compound	symmetry	system	method	remark	result	experiment
B20 CoSi	P213	-	WC	-	volume 10.7 Å³/atom	-
ZrPtS2Se2	Pm	on the lattice of TiPtS2Se2	PBE+D3(BJ)	-	mean distance to the nearest neighbour 2.469 Å; mean distance from the Zr site to its 6 nearest neighbours 2.588 Å	-
clinosafflorite (cobalt diarsenide)	-	+1.5% [010]/[001] shear strain	GGA-PBEsol	-	mean distance to the nearest neighbour 2.309 Å; shortest distance from As to its first shell of neighbours 2.281 Å; longest distance from As to its first shell of neighbours 2.488 Å	-
chalcopyrite silver gallium sulfide	#122	-	HSE06@PBE	-	theoretical band gap 2.02 eV	band gap 2.73 eV
YSc2InN4	#139	-	DFT-LDA	-	volume 12.1 Å³/atom	-
Sr5Co2V3O14	#164	-	PBE+U	-	volume 13.8 Å³/atom	-
Al4SbAs3	#215	+1.5% biaxial strain in (001), no Poisson relaxation	GFN1-xTB (tight binding)	without LO-TO splitting	highest zone-center phonon 350 cm-1	-
InGaSeTe	#160	-	PBE+D3(BJ)	doubtful: the gap is so narrow that the bands may be inverted	electron effective mass 0.06 m_e	-